Computed values

According to r2SCAN on r2SCAN+rVV10 geometries, a surface Ni atom (bonded to 4 Si, and to Cl of the adsorbate; 0.2 Å above the adsorbate-free surface's top heavy atom; one of 2 alike) beside intact adsorbed GeCl4 on clean (010)-oriented NiSi surface (Pnma convention, b shorter than a and c) (areal coverage of 0.89 per square nanometer) (remark: the thin slab distorts; the surface is metastable, as it has a lower form; partly dissociated, with a bond stretched by over 18%; at best metastable, as a reacted form is lower) has a Bader charge of Ni (ground state) of -0.29 e and a Bader charge of Ni (with the core hole, counting its charge) of 0.06 e.
At the DFT-r2SCAN level, nickel interstitial in amorphous La2O3 (net charge +2, mean of per-cell minimum-energy sites) (remark: a learned potential made the glass) shows a Bader charge of Ni of 1.05 e and a net spin moment of 1.3 μB.
According to DFT-r2SCAN, nickel interstitial in amorphous HfSiO4 (net charge -1, mean of per-cell minimum-energy sites) (remark: a learned potential made the glass) has a Bader charge of Ni of 0.13 e and a net spin moment of 1 μB.
According to DFT-r2SCAN, nickel interstitial in amorphous SrTiO3 (q = +2 e, averaged over the simulation cells) (remark: a learned potential made the glass) has a Bader charge of Ni (at the start of migration) of 1.19 e, a net spin moment (at the start of migration) of 2 μB, a distance from Ni to its nearest atom (at the start of migration) of 1.92 Å and a strain energy of the glass (at the start of migration) of 2.62 eV.
At the DFT-r2SCAN level, an interstitial Ni atom in densified a-SiO2 (q = +1 e, averaged over the simulation cells) (remark: the glass is a bond-switching model) shows a Bader charge of Ni (at the transition state of migration) of 0.77 e, a net spin moment (at the transition state of migration) of 1 μB, a distance from Ni to its nearest atom (at the transition state of migration) of 2.01 Å and a strain energy of the glass (at the transition state of migration) of 0.66 eV.
According to DFT-r2SCAN, nickel interstitial in amorphous Si2N2O (net charge -1, mean of per-cell minimum-energy sites) (remark: a learned potential made the glass; the guest binds to a flaw of the glass in some cells) has a Bader charge of Ni of 0.31 e and a net spin moment of 1 μB.
According to DFT-r2SCAN, a single Ni interstitial in borosilicate glass containing four B per 15 Si atoms (q = 0 e, averaged over the simulation cells) (remark: the glass is a bond-switching model) has a Bader charge of Ni (at the transition state of migration) of 0.20 e, a net spin moment (at the transition state of migration) of 0.0 μB, a distance from Ni to its nearest atom (at the transition state of migration) of 1.90 Å and a strain energy of the glass (at the transition state of migration) of 1.11 eV.
According to DFT-r2SCAN, nickel in an interstitial position in W (wolfram) (Pm-3n) has a Bader charge of Ni of -0.90 e, a magnetic moment of Ni of 0 μB, a relaxation volume of 14.9 Å³ and a shortest Ni-W distance of 2.20 Å.
According to DFT-r2SCAN, nickel interstitial migration in TaN (tantalum(III) nitride) (P-62m) has a Bader charge of Ni (at the transition state) of -0.23 e, a magnetic moment of Ni (at the transition state) of 0 μB, a relaxation volume (at the transition state) of 14.0 Å³, a shortest Ni-N distance (at the transition state) of 1.78 Å and a shortest Ni-Ta distance (at the transition state) of 2.09 Å.
At the DFT-r2SCAN level, nickel interstitial in amorphous As2Se3 (q = +1 e, averaged over the simulation cells) (remark: a learned potential made the glass; the guest binds to a flaw of the glass in some cells) shows a Bader charge of Ni (at the start of migration) of 0.46 e, a net spin moment (at the start of migration) of 1 μB, a distance from Ni to its nearest atom (at the start of migration) of 2.33 Å and a strain energy of the glass (at the start of migration) of 0.94 eV.
According to DFT-r2SCAN, an extra Ni atom in amorphous SiO2 with one OH group to six Si (charge -1, mean over cells' lowest sites) (remark: the glass is a bond-switching model) has a Bader charge of Ni of 0.54 e and a net spin moment of 1 μB.